Calculated properties

Pd3Pt6Ag (P-3m1) | r²SCAN | rigidity modulus 55.9 GPa | Young's modulus 155 GPa | ν 0.38 | density ρ 17.3 g/cm3 | hydrostatic bulk modulus 218 GPa | universal anisotropy index A^U 0.93
AgPd2Mg (P4/mmm, No. 123) | r²SCAN | rigidity modulus 42.6 GPa | Young's modulus 115 GPa | ν 0.35 | density ρ 9.06 g/cm3 | hydrostatic bulk modulus 125 GPa | universal anisotropy index A^U 2.9
Au4LaSb (F-43m, No. 216) | r²SCAN | rigidity modulus 8.0 GPa | Young's modulus 23.3 GPa | ν 0.46 | density ρ 13.3 g/cm3 | hydrostatic bulk modulus 106 GPa | universal anisotropy index A^U 0.15
Sr2NiRhIn4 (Amm2) | r²SCAN | rigidity modulus 29.2 GPa | Young's modulus 74.0 GPa | ν 0.27 | density ρ 6.94 g/cm3 | hydrostatic bulk modulus 49.5 GPa | universal anisotropy index A^U 0.89
rhombohedral chromic chloride (R-3, No. 148) | r2SCAN+U+rVV10 | rigidity modulus 14.3 GPa | Young's modulus 35.6 GPa | ν 0.25 | density ρ 2.96 g/cm3 | hydrostatic bulk modulus 20.3 GPa | universal anisotropy index A^U 3.6; vs experiment: CrCl3 (phase not stated): density = 2.8 g/cm³
AuRhY2C (P4/mmm, No. 123) | r²SCAN | rigidity modulus 58.9 GPa | Young's modulus 152 GPa | ν 0.29 | density ρ 8.50 g/cm3 | hydrostatic bulk modulus 119 GPa | universal anisotropy index A^U 1.4
tungsten diarsenide (WAs2) (C2/m, No. 12) | r²SCAN | rigidity modulus 95.3 GPa | Young's modulus 238 GPa | ν 0.25 | density ρ 10.9 g/cm3 | hydrostatic bulk modulus 158 GPa | universal anisotropy index A^U 0.43
CuH2C10O4F12 (P-1, No. 2) | r2SCAN+rVV10 | rigidity modulus 5.9 GPa | Young's modulus 15.4 GPa | ν 0.31 | density ρ 2.45 g/cm3 | hydrostatic bulk modulus 12.1 GPa | universal anisotropy index A^U 8.5
BaCuAs (P63/mmc) | r2SCAN+rVV10 | rigidity modulus 39.1 GPa | Young's modulus 96.5 GPa | ν 0.23 | density ρ 6.18 g/cm3 | hydrostatic bulk modulus 59.9 GPa | universal anisotropy index A^U 0.08
W2Y2O7 (C2/m, No. 12) | r2SCAN+U | rigidity modulus 95.6 GPa | Young's modulus 246 GPa | ν 0.29 | density ρ 7.98 g/cm3 | hydrostatic bulk modulus 193 GPa | universal anisotropy index A^U 0.06
AuMg2BaSi (I4mm, No. 107) | r²SCAN | rigidity modulus 30.5 GPa | Young's modulus 77.1 GPa | ν 0.26 | density ρ 5.57 g/cm3 | hydrostatic bulk modulus 54.2 GPa | universal anisotropy index A^U 0.24
SrV3O8 (C2/m) | r2SCAN+U | rigidity modulus 36.1 GPa | Young's modulus 90.3 GPa | ν 0.25 | density ρ 3.62 g/cm3 | hydrostatic bulk modulus 51.2 GPa | universal anisotropy index A^U 1.2
Pt4CuSn (C2/m) | r²SCAN | rigidity modulus 41.2 GPa | Young's modulus 116 GPa | ν 0.41 | density ρ 17.1 g/cm3 | hydrostatic bulk modulus 210 GPa | universal anisotropy index A^U 9.1
La4SbSeS2 (P2/m, No. 10) | r2SCAN+rVV10 | rigidity modulus 40.9 GPa | Young's modulus 104 GPa | ν 0.27 | density ρ 6.02 g/cm3 | hydrostatic bulk modulus 74.9 GPa | universal anisotropy index A^U 1.9
Rh2CoSe6 (C2/m, No. 12) | r²SCAN | rigidity modulus 55.2 GPa | Young's modulus 139 GPa | ν 0.26 | density ρ 7.33 g/cm3 | hydrostatic bulk modulus 93.4 GPa | universal anisotropy index A^U 0.46
Mn3VS6 (R3) | r²SCAN | rigidity modulus 37.5 GPa | Young's modulus 98.8 GPa | ν 0.32 | density ρ 3.80 g/cm3 | hydrostatic bulk modulus 89.8 GPa | universal anisotropy index A^U 0.06